Simulation summary

crystal	space group	case	functional	remark	result
adlayer of acac on Ni-terminated δ-Ni2Si(100) (axes b < a < c)	-	1.05 nm² cell, acac: acetylacetonate	rev-vdW-DF2	-	WF at 3.8 per nm² 3.09 eV; mean Bader charge per adsorbate at 3.8 per nm² -0.69 e
aluminium antimonide	-	Mg interstitial defect	r2SCAN+rVV10	the guest may have taken a host atom's site	Mg–Sb nearest-neighbour bond length for charge 0 2.63 Å
gas-phase abstraction Ir(MeCp)(chd) + NH2 → Ir(cyclo[CH2CHCHCHCHCH])(MeCp) + NH3	-	chd: 1,3-cyclohexadiene	transition-state theory with Eckart tunneling on ωB97M-V//ωB97X-D3(BJ)	not checked against measurements	common logarithm of the limiting high-pressure reaction probability per collision at 100 °C -6.5; common logarithm of the limiting high-pressure reaction probability per collision at 200 °C -6.1; common logarithm of the limiting high-pressure reaction probability per collision at 300 °C -5.9; common logarithm of the limiting high-pressure reaction probability per collision at 400 °C -5.7
columbium	Im-3m, no. 229	migration of a substitutional Ti impurity atom into a neighboring V_Nb, 2.86 Å hop along (0.5, 0.5, 0.5) in fractional coordinates	RPBE	not checked against measurements	saddle-point energy relative to the initial state 0.52 eV
alpha-aluminium oxide	-	Au incorporated on the Al sublattice, lowest-energy configuration for each charge state	HSE06	the supercell may bias an open shell's anisotropy; not checked against measurements	ΔEf (q = 0) at a hydrostatic volume change ΔV/V0 = -1.5% 268 meV; ΔEf (q = 0) at a hydrostatic volume change ΔV/V0 = +1.5% -259 meV; E_form(ε_biax = -2%) − E_form(ε_biax = 0), (001) plane, q = 0 588 meV; E_form(ε_biax = +2%) − E_form(ε_biax = 0), (001) plane, q = 0 -574 meV; ΔE_form (-1% strain, uniaxial stress ∥ [100], q = 0, most stable orientation) 102 meV; ΔE_form (+1% strain, uniaxial stress ∥ [100], q = 0, most stable orientation) -102 meV
SiHMe3 adsorbed on bare amorphous InGaZnO4	-	intact molecule, surface coverage 0.86 nm^-2	rev-vdW-DF2//r2SCAN+rVV10	not checked against measurements; one small patch, and a learned potential made the glass; at best metastable, as a reacted form is lower in r2SCAN+rVV10	adsorption energy (negative if bound) -0.95 eV
V_O at the 180° domain wall parallel to (100) in the polar orthorhombic Pca2₁ phase of ZrO2	-	tetragonal mode in phase across the wall, in-register polar layers, 0 charge state, defect position (0.25, 0.75, 0.25) in nonpolar parent cell units, O site of coordination number 3, one defect every 51 Å² of wall, non-crossing wall motion (O within its cation tetrahedron)	r2SCAN+rVV10	not checked against measurements; depends on the cell's width	Eb of the pristine domain wall (same wall area) 0.171 eV
cobalt metal	P63/mmc, no. 194	N interstitial defect, FM order, NH3/H2 atmosphere with 1 bar of each gas, with compound formation suppressed	r2SCAN on rescaled RPBE geometries	the same calculation in RPBE missed its lab check on heats of solution; this functional tends to overestimate metals' moments	log10 of the nitrogen solubility (atoms per host atom) at 100 °C -17.7; log10 of the nitrogen solubility (atoms per host atom) at 400 °C -9.3; log10 of the nitrogen solubility (atoms per host atom) at 800 °C -5.2
dissociative electron attachment to gas-phase Ru(CO)3(N2) producing Ru(CO)2(N2)⁻ and CO	-	-	CCSD(T)//ωB97X-D3(BJ)	not checked against measurements; some of this molecule's thresholds have a large triples correction	thermochemical reaction threshold ΔE(0 K) 0.13 eV
AlH3 on Al/Sc-terminated Al3Sc(111)	-	-	optB88-vdW//rev-vdW-DF2	the same calculation in rev-vdW-DF2 missed its lab check on binding energies; some starts fell apart, so it may be short-lived	ΔG of adsorption at 200 °C and a pressure of 10 Pa, harmonic adsorbate model -0.69 eV; ΔG of adsorption at 300 °C and a pressure of 10 Pa, harmonic adsorbate model -0.45 eV; ΔG of adsorption at 400 °C and a pressure of 10 Pa, harmonic adsorbate model -0.22 eV
O-vacancy defect near the interface of an amorphous SiO2 film on amorphous InGaZnO4 (model #2)	-	0.5 Å into the amorphous InGaZnO4 from interface 1, total charge +1, reaction: H in the O vacancy → the vacancy + H on a nearby anion	r2SCAN + transition-state theory with a kT/h prefactor	one path at one site in one model; not checked against measurements	log10 of the zero-point-energy-corrected forward reaction frequency in Hz (s⁻¹) at 125 °C -13.2; log10 of the zero-point-energy-corrected forward reaction frequency in Hz (s⁻¹) at 400 °C -2.3; base-10 logarithm of the reverse rate constant (s⁻¹) including zero-point energy at 125 °C -4.0; base-10 logarithm of the reverse rate constant (s⁻¹) including zero-point energy at 400 °C 3.1
surface-bound MoO(NH2) on (001)-oriented, Mo/N-terminated beta-phase Mo2N	-	-	optB88-vdW//rev-vdW-DF2	the same calculation in rev-vdW-DF2 missed its lab check	formation energy taking Mo(s), NH3(g), H2O(g) and H2(g) as the reference states -2.04 eV
gaseous RuF3(OH)	-	name: trifluoro(hydroxo)ruthenium	ωB97X-D3(BJ)	a ground state's spin is unsure	zero-point energy correction 0.554 eV; lowest harmonic wavenumber ν̃_min 68 1/cm; ω_max (harmonic) 3813 1/cm
reaction CH6N⁺(aq) ⇌ CH5N(aq) + H⁺(aq)	-	ligand, in any protonation state: methylamine	ωB97M-V/SMD//B3LYP-D4 with no outer waters and a literature proton hydration energy	this method missed its lab check; the method's mean absolute error on like measurements is 3.0 log units	acid dissociation exponent at 25 °C 7.5; standard-state reaction Gibbs free energy (25 °C) 42.7 kJ/mol
H12Si108 model of a-Si:H with 10% H	-	one H2 molecule	r2SCAN on r2SCAN+rVV10 geometries	not checked against measurements; a learned potential made the glass	insertion energy at the most favorable site (from the gas phase, negative when bound, median across 5 cells) 0.09 eV
nickel monoaluminide	Pm-3m, no. 221	Mo incorporated on the Ni sublattice	r2SCAN	not checked against measurements	formation energy relative to the most stable Mo site in the extreme Ni-rich limit, where a native defect has zero formation energy 0.80 eV; formation energy relative to the most stable Mo site in the extreme Al-rich limit, where a native defect has zero formation energy 0.00 eV; formation energy relative to the most stable Mo site, at the midpoint of the chemical potential range 0.00 eV